Calculated properties

Within r²SCAN, orthorhombic SrAgZn2Al (Imm2) is found to have an ε″ (interband, 0.5 eV) of 44, an ε″ (interband, 0.75 eV) of 21, an ε″ (interband, 1 eV) of 33, an ε″ (interband, 1.25 eV) of 34, an ε″ (interband, 1.5 eV) of 29 and an ε″ (interband, 2 eV) of 16.

Within r²SCAN, tetragonal Zn2In2Ga (P4/mbm) is found to have an ε″ (interband, 0.5 eV) of 194, an ε″ (interband, 0.75 eV) of 125, an ε″ (interband, 1 eV) of 85, an ε″ (interband, 1.25 eV) of 55, an ε″ (interband, 1.5 eV) of 33 and an ε″ (interband, 2 eV) of 15.

cubic Pd6Al2B (Fm-3m) was studied in r²SCAN, where its ε″ (interband, 0.5 eV) equals 26, its ε″ (interband, 0.75 eV) equals 15, its ε″ (interband, 1 eV) equals 33, its ε″ (interband, 1.25 eV) equals 47, its ε″ (interband, 1.5 eV) equals 43 and its ε″ (interband, 2 eV) equals 22.

Within r²SCAN, monoclinic SrPt2Al3 (C2/m) is found to have an ε″ (interband, 0.5 eV) of 83, an ε″ (interband, 0.75 eV) of 64, an ε″ (interband, 1 eV) of 42, an ε″ (interband, 1.25 eV) of 34, an ε″ (interband, 1.5 eV) of 25 and an ε″ (interband, 2 eV) of 12.

cubic CaRh2In (Fm-3m) was studied in r²SCAN, where its ε″ (interband, 3 eV) equals 12 and its ε″ (interband, 5 eV) equals 4.3.

monoclinic KYCuSe3 (P2_1/m) was studied in r2SCAN+rVV10, where its ε″ (interband, 3 eV) equals 2.2 and its ε″ (interband, 5 eV) equals 3.6.

Within r²SCAN, tetragonal BaNi2Bi2 (I4/mmm) is found to have an ε″ (interband, 0.5 eV) of 12, an ε″ (interband, 0.75 eV) of 25, an ε″ (interband, 1 eV) of 41, an ε″ (interband, 1.25 eV) of 20, an ε″ (interband, 1.5 eV) of 13 and an ε″ (interband, 2 eV) of 10.

W2Mo3Si3 (Ibam) was studied in r²SCAN, where its ε″ (interband, 0.5 eV) equals 84, its ε″ (interband, 0.75 eV) equals 79, its ε″ (interband, 1 eV) equals 61, its ε″ (interband, 1.25 eV) equals 46, its ε″ (interband, 1.5 eV) equals 36 and its ε″ (interband, 2 eV) equals 22.

rhombohedral BaYS2 (R3m) was studied in r2SCAN+rVV10, where its ε″ (interband, 3 eV) equals 1.2 and its ε″ (interband, 5 eV) equals 4.5.

tetragonal Sr2ScPd7P3 (I-4m2) was studied in r²SCAN, where its ε″ (interband, 3 eV) equals 9.5 and its ε″ (interband, 5 eV) equals 5.4.

Within r²SCAN, TiAgAuZn (F-43m) is found to have an ε″ (interband, 3 eV) of 11 and an ε″ (interband, 5 eV) of 11.

Within r²SCAN, monoclinic Ta2CuP (P2_1/m) is found to have an ε″ (interband, 0.5 eV) of 73, an ε″ (interband, 0.75 eV) of 50, an ε″ (interband, 1 eV) of 38, an ε″ (interband, 1.25 eV) of 30, an ε″ (interband, 1.5 eV) of 27 and an ε″ (interband, 2 eV) of 22.

Within r²SCAN, orthorhombic CaMgPtIn (Cmc2_1) is found to have an ε″ (interband, 0.5 eV) of 67, an ε″ (interband, 0.75 eV) of 47, an ε″ (interband, 1 eV) of 34, an ε″ (interband, 1.25 eV) of 27, an ε″ (interband, 1.5 eV) of 19 and an ε″ (interband, 2 eV) of 11.

monoclinic ThRuIn (C2/m) was studied in r²SCAN, where its ε″ (interband, 3 eV) equals 15 and its ε″ (interband, 5 eV) equals 11.

Within r²SCAN, orthorhombic Sc6Mg5Al (Cmmm) is found to have an ε″ (interband, 3 eV) of 7.1 and an ε″ (interband, 5 eV) of 8.2.

Within r²SCAN, rhombohedral Mg4PdAgAu2 (R-3m) is found to have an ε″ (interband, 3 eV) of 4.9 and an ε″ (interband, 5 eV) of 3.0.

Pd3AuTe6 (R3) was studied in r2SCAN+rVV10, where its ε″ (interband, 3 eV) equals 7.2 and its ε″ (interband, 5 eV) equals 5.1.

Within r²SCAN, tetragonal RhSn2 (I4/mcm) is found to have an ε″ (interband, 0.5 eV) of 49, an ε″ (interband, 0.75 eV) of 34, an ε″ (interband, 1 eV) of 27, an ε″ (interband, 1.25 eV) of 25, an ε″ (interband, 1.5 eV) of 26 and an ε″ (interband, 2 eV) of 21.

MnFe2Ru (F-43m) was studied in r²SCAN, where its ε″ (interband, 0.5 eV) equals 107, its ε″ (interband, 0.75 eV) equals 69, its ε″ (interband, 1 eV) equals 49, its ε″ (interband, 1.25 eV) equals 35, its ε″ (interband, 1.5 eV) equals 35 and its ε″ (interband, 2 eV) equals 34.

tetragonal Sr2Rh3As4 (P4mm) was studied in r²SCAN, where its ε″ (interband, 0.5 eV) equals 33, its ε″ (interband, 0.75 eV) equals 29, its ε″ (interband, 1 eV) equals 35, its ε″ (interband, 1.25 eV) equals 29, its ε″ (interband, 1.5 eV) equals 22 and its ε″ (interband, 2 eV) equals 14.

Within r²SCAN, BaAgIn2 (Cmcm) is found to have an ε″ (interband, 0.5 eV) of 42, an ε″ (interband, 0.75 eV) of 30, an ε″ (interband, 1 eV) of 24, an ε″ (interband, 1.25 eV) of 19, an ε″ (interband, 1.5 eV) of 20 and an ε″ (interband, 2 eV) of 18.

Within r²SCAN, tetragonal YMnPt6 (P4/mmm) is found to have an ε″ (interband, 0.5 eV) of 61, an ε″ (interband, 0.75 eV) of 53, an ε″ (interband, 1 eV) of 33, an ε″ (interband, 1.25 eV) of 29, an ε″ (interband, 1.5 eV) of 23 and an ε″ (interband, 2 eV) of 24.

Within r²SCAN, ScMg3Ir8 (P3m1) is found to have an ε″ (interband, 3 eV) of 16 and an ε″ (interband, 5 eV) of 7.9.

Within r²SCAN, monoclinic La2PdIn2 (C2/m) is found to have an ε″ (interband, 3 eV) of 8.9 and an ε″ (interband, 5 eV) of 7.3.